[harmonic transition-state theory on optB88-vdW//rev-vdW-DF2] the reaction H2* → 2 H* on Mo(110) precovered with 2.9 (CH3)3CN per nm², 1.75 nm² cell (remark: the same calculation in rev-vdW-DF2 missed its lab check on clean surfaces' barriers): log₁₀(k_−1/s⁻¹), reverse step, per site with θ = 1 for each reacting adsorbate, T = 300 °C = 3.5, log10 of the reactive sticking probability at 300 °C, assuming no blocking by the layer = 0.0
[r2SCAN+rVV10] ZrO2:Ti (6.25 cat%) in the monoclinic P21/c phase, clamped to the polar phase's (001) plane at -2% biaxial strain, in its own lowest orientation, one quasi-random Zr30Ti2O64 cell: monoclinic angle = 97.8 degrees, cell volume normalised by the number of cation sites = 33.72 Å^3, mean biaxial stress (tension positive) = -8.9 GPa
[rev-vdW-DF2] SiH3Br* → SiH2Br* + H* on the Si-terminated (10-11) surface of hexagonal MoSi2 (remark: the saddle is mainly another motion than the bond's breaking; further bonds break past the saddle): length of the breaking Si-H bond in the transition state = 1.51 Å, magnitude of the TS imaginary frequency with the slab atoms held fixed = 68 1/cm, net atomic Bader charges summed over the adsorbate in the transition state = -0.03 e, ZPE(TS) − ZPE(reactant state) = -0.02 eV
[r2SCAN] a-In–Ga–Zn–O with cation ratio In:Ga:Zn = 1:3:2, Ga atom (neighbours O at 1.84, 1.84 and 1.90 Å; H at 1.55 Å; nearest metal Ga at 2.81 Å; 1.55 Å from the defect) at an O vacancy holding one H (charge 0; as H on metal; the missing O was bonded to 3 Ga; nearest metals Ga at 1.7 Å, Ga at 2.0 Å, Ga at 2.1 Å, Ga at 3.4 Å and Ga at 3.6 Å) (remark: not checked against measurements; a learned potential made the glass; this method's Ga and In couplings were 30 to 70% too small in two measured radicals; the isotropic part lacks core polarization; this form is never the stable one in HSE06): isotropic average Tr(A)/3 of the ⁶⁹Ga hyperfine tensor = 349 MHz, ⁶⁹Ga principal HFCC (smallest in magnitude) = 333 MHz, intermediate-magnitude principal component of the gallium-69 hyperfine interaction = 334 MHz, ⁶⁹Ga hyperfine coupling Azz (largest-magnitude principal value) = 382 MHz
[rev-vdW-DF2] the reaction CHC(O)CHCCHC* → CCHCCHCO* + CH* on Ru(0001): C–C separation in the transition state of the bond undergoing scission = 1.84 Å, magnitude of the TS imaginary frequency with the slab atoms held fixed = 337 1/cm, net atomic Bader charges summed over the adsorbate in the transition state = -1.43 e, ZPE(TS) − ZPE(reactant state) = -0.08 eV
[RPBE//r2SCAN+rVV10] surface formed by adsorbing HBr on bare InP(110) at an areal density of 2.0 nm⁻², reaction HBr(g) → HBr(surface, split or whole), 1.47 nm² cell (remark: r2SCAN+rVV10 missed its lab check on metals): average ΔE of reaction over the coverage range from zero to the present coverage = -1.25 eV, mean energy change of the reaction on going from 0.7 nm⁻² to this coverage = -1.29 eV
[LAK on r2SCAN geometries] amorphous InGaZnO4 with a low mass density of 4.75 g cm⁻³, Zn atom (bonded to 4 O; 3.62 Å from the defect) at an O vacancy (charge 0; the missing O was bonded to 2 In and 1 Zn; nearest metals In at 2.1 Å, In at 2.2 Å, Zn at 2.5 Å, Zn at 2.8 Å and Zn at 3.6 Å) (remark: such values missed their lab check; a learned potential made the glass): ⁶⁷Zn quadrupole coupling constant (C_Q) = 15.6 MHz
[TASK] CrB-type tantalum monoboride (remark: not checked against measurements): ballistic-limit conductance per cross-sectional area, current crossing the (111) plane = 0.490 ×10¹⁵ S/m², orientation-averaged ballistic conductance per unit area = 0.511 ×10¹⁵ S/m²
[ωB97M-V//ωB97X-D3(BJ)] the gas-phase ion-pair formation e⁻ + AsH(CF3) → As(CF3)⁺ (rearranged) + H⁻ + e⁻ (remark: not checked against measurements): thermochemical reaction threshold ΔE(0 K) = 10.74 eV
[HSE06-D3(BJ)//r2SCAN+rVV10 with a ωB97M-V cluster correction] dimerized Si(100)-(2×1) with one terminal Si-F bond per dimer atom, etch step (*Si)2(*SiF)CF + HF(g) → (*Si)(*SiF)CHF + *SiF (HF breaking the C-Si back bond; C in place of the reacting Si atom), 1.18 nm² cell (remark: r2SCAN+rVV10 missed its lab check on barriers): forward barrier from the adsorbed state = 1.95 eV, barrier height relative to the separated reactants = 1.60 eV, reverse barrier = 2.52 eV
[r2SCAN+rVV10] α-cristobalite SiO2(101) with 4.9 NH2 per nm², band of the rock of NH2 bonded to Si (2 modes per cell) at the reacting site after the step N-H* + Hf(NEtMe)4 → N-Hf(NEtMe)3* + HNEtMe, 1.6 nm² cell (remark: not checked against measurements; one of several forms of this termination; the product may have lower forms): infrared intensity I⊥ (per cell, field perpendicular to the surface plane) = 10 km/mol
[r2SCAN] amorphous In-Ga-Zn oxide (In:Ga:Zn = 4:1:1), O atom (bonded to 3 In and 1 Zn; 3.57 Å from the defect) at interstitial H (charge +1; as a hydroxyl; nearest metals In at 2.7 Å, Ga at 2.7 Å, In at 2.7 Å, In at 2.8 Å and In at 2.9 Å) (remark: such values missed their lab check; a learned potential made the glass): ¹⁷O NMR quadrupolar coupling parameter C_Q = -1.77 MHz, EFG asymmetry parameter η = 0.13
[rev-vdW-DF2] bilayer of α-In2Se3-type Ga2S3 (fourfold side up) on α-In2Se3-type Ga2S3 (fourfold side down) in AbBcA AcBbA stacking, sites lettered from the bottom, anions in capitals (remark: not checked against measurements; sensitive to the choice of valence shells): energy measured from that of the AbBcA BaCcB stacking sequence = 72.44 meV per unit cell, vertical separation between the closest atomic planes of neighboring layers = 3.727 Å
[r2SCAN+rVV10] wurtzite Al0.75Y0.25N(0001) film sandwiched between Si-terminated NiSi2(111) electrodes under short-circuit conditions, 8 cation planes thick, ordered alloy with zigzag chains of the rarer cation, fluorite-type NiSi2 strained to fit the film, abrupt single-domain model, planes counted from the interface that the polarization points away from (remark: not checked against measurements): out-of-plane polar cation–anion displacement δz in cation plane 7 = 0.58 Å, out-of-plane polar cation–anion displacement δz in cation plane 8 = 0.55 Å
[RPBE on rescaled rev-vdW-DF2 geometries] γ-TiAl(110) slab with one In-for-Al substitution in the top atomic layer of its Al-terminated surface, indices of the four-atom cell (remark: the same calculation in rev-vdW-DF2 missed its lab check on pure metals): formation energy of substitutional In at the Al site relative to InH3(g) − 3/2 H2(g) and Al(s) = -1.80 eV, impurity segregation energy, E(this site) − E(same site type 5.5 Å deep) = -0.81 eV
[rev-vdW-DF2] substitutional Ge on the Ni site 0.7 Å below the Ni-terminated δ-Ni2Si(100) surface, axes b < a < c, Ge relaxes off the site (remark: this method missed its lab check on pure metals; the clean slab may be magnetic): formation energy of substitutional Ge on the Ni site, referenced to solid Ge and ferromagnetic solid Ni = 0.12 eV
[transition-state theory on optB88-vdW//r2SCAN+rVV10] clean (100)-oriented TiN surface, hexafluoroacetylacetone (enol) adsorbed, 1.16 nm² cell, gas at 10 Pa (remark: not checked against measurements): log10 θeq of the intact molecule at 250 °C, neglecting reactions = 0.0
[ωB97M-V//PBE0-D3(BJ)] the gas-phase reaction Ir(MeCp)(chd) + HF → IrF(chd) + MeCpH, chd: 1,3-cyclohexadiene (remark: not checked against measurements; the saddle lies below the separated products; the barrier from the reactants' complex may be much higher): single-step enthalpy barrier at 298 K from separated reactants = 137.2 kJ mol⁻¹, single-step Gibbs energy of the transition state relative to separated reactants at 298 K and 1 bar = 178 kJ mol⁻¹, single-step Gibbs energy of the transition state relative to separated reactants at 500 K and 1 bar = 208 kJ mol⁻¹, single-step Gibbs energy of the transition state relative to separated reactants at 700 K and 1 bar = 238 kJ mol⁻¹
[rev-vdW-DF2] atomic C on the Ir(100) surface, 1.7 C atoms/nm², most stable site (remark: the real surface reconstructs, unlike this one): Δz of C from the topmost clean-surface atoms (positive outward) = 0.67 Å, nearest C–Ir separation = 2.05 Å, QTAIM charge of C = -0.53 e
[r2SCAN with HSE06 band edges] hafnium silicate (#141), Bi on the Hf site (remark: this method missed its lab check): max. stable charge state q = 1 e, lowest stable net charge = -1 e
[harmonic transition-state theory on rev-vdW-DF2] dissociation of adsorbed CHOH into adsorbed CH and OH on the Si-terminated Mo3Si(110) surface (remark: this method missed its lab check on barriers): log10(kf/s⁻¹) at 200 °C = 9.5, log10(kf/s⁻¹) at 300 °C = 10.2, log10(kf/s⁻¹) at 400 °C = 10.7, log₁₀(k_−1/s⁻¹), reverse step, per site with θ = 1 for each reacting adsorbate, T = 300 °C = -0.2
[PBE0-D3(BJ) on r2SCAN+rVV10 geometries] amorphous hydrogenated silicon nitride (SiN:H) with 20 atomic percent hydrogen (simulation cell Si44N62H26), reaction Si-H + HF → Si-F + H2 of one molecule with one Si-H bond, at one 1.48 Å bond picked for a low transition state, with the attacked Si bonded to H at 1.48, N at 1.69, N at 1.72 and N at 1.78 Å, and the leaving H to 1 Si (remark: barely checked against measurements; the glass is a bond-switching model; other bonds change too; probably about 0.2 eV too low, to judge by coupled cluster on molecules): transition-state energy relative to the gas-phase molecule and pristine glass = 0.57 eV, activation energy relative to the molecule's lowest-energy state next to the bond = 1.37 eV
[r2SCAN-D4/SMD//B3LYP-D4 with 12 explicit outer waters] the aqueous equilibrium [Ru(NH3)2(H2O)4]³⁺ + NH3 ⇌ [Ru(NH3)3(H2O)3]³⁺ + H2O (remark: the same calculation in ωB97M-V/SMD missed its lab check; the method's mean absolute error on like measurements is 1.9 log units): log10 of the stability constant at 25 °C = 4.2
[r2SCAN+SOC] Ca2AgSi3 (#69), r2SCAN structure, axes a < b < c: ballistic-limit conductance per cross-sectional area, current crossing the (111) plane = 0.114 ×10¹⁵ S/m²
[r2SCAN-D4/SMD//B3LYP-D4] Ge–O bond cleavage in GeCl2(OH)-OGeH3 (a cluster model of GeO2) by HF together with H3O⁺ in aqueous solution, 3 further explicit waters, etchant at 1 mol/L, its parts already together, associative path (remark: this method missed its lab check): Gibbs energy of activation at 25 °C taken as the largest increase from the reactants or any preceding minimum = 39.9 kJ mol⁻¹, log10 of the pseudo-first-order Eyring rate constant per bond in s⁻¹ at 25 °C and 1 mol/L preassociated etchant = 5.8
[rev-vdW-DF2] CH2OH on (010)-oriented ScSi with a mixed Sc/Si terminating layer (crystal axes chosen so that c < a < b) (remark: this method missed its lab check): ΔE_form with CH4, H2O and H2 gases as the energy reference = 0.58 eV
[PBEsol] TiO2 (structure type: anatase), (101) film at -1% biaxial strain, space group C2/m, the ideal anatase cell's axes (remark: the same calculation in r2SCAN+rVV10 missed its lab check; r2SCAN+rVV10 missed a lab check of how strain shifts anatase's soft mode): soft-mode frequency along the a axis = 211 1/cm, b-axis soft-mode frequency = 247 1/cm, soft-mode frequency (E ∥ c) = 334 1/cm, ratio of the soft-mode dielectric strength to the ionic permittivity along a = 0.84, soft-mode share of the b-axis lattice permittivity = 0.74, relative contribution of the soft mode to the lattice dielectric constant along c = 0.99
[LAK on r2SCAN geometries] indium gallium oxide (amorphous, 1 In per 2 Ga), O atom (bonded to 3 Ga; to 1 In and 3 Ga without the defect; 3.89 Å from the defect) at interstitial H (charge -1; as a hydroxyl; nearest metals Ga at 2.3 Å, Ga at 2.5 Å, In at 2.7 Å, Ga at 2.9 Å and In at 3.1 Å) (remark: such values missed their lab check; a learned potential made the glass; metals trap two of the electrons, and in HSE06 such forms are almost never as stable as charge +1): ¹⁷O NMR quadrupolar coupling parameter C_Q = 5.70 MHz
[r2SCAN] 4H-silicon carbide, pair made of Ga on the Si site and a Si vacancy, in the lowest form on its migration path (remark: a rival form or path lies close; the pair may not be bound; not checked against measurements): defect relaxation volume in charge state -1 at EF = E_VBM = -4.6 Å^3, relaxation volume (charge state -1, electron reservoir at the CBM) = -5.0 Å^3
[PBEsol] noncentrosymmetric orthorhombic Pca2₁ polymorph of Hf0.5Zr0.5O2, (111) film at +2% biaxial strain, one quasi-random Hf16Zr16O64 cell, single domain, axis 1 the long one and 3 along the polarization as counted from fluorite (remark: not checked against measurements): elastic constant C11 = 309 GPa, elastic constant C22 = 370 GPa, elastic constant C33 = 366 GPa, elastic constant C23 = 115 GPa, elastic constant C13 = 85 GPa, elastic constant C12 = 111 GPa
[HSE06-D3(BJ)//r2SCAN+rVV10] Cu2O(100) with 5.6 bridging OH per 100 Å² (model for the native oxide on copper), reaction MoCl5 → MoCl4* + Cl*, 1.43 nm² cell (remark: r2SCAN+rVV10 missed its lab check on barriers; a lower path may exist; a spin crossing wasn't calculated): TS energy relative to separated reactants = -2.10 eV
[r2SCAN+rVV10] Na single atom + V_Se(top) in free-standing 1H-MoSe2 monolayer, at the transition state for passing through: structural deformation energy of the sheet = 4.86 eV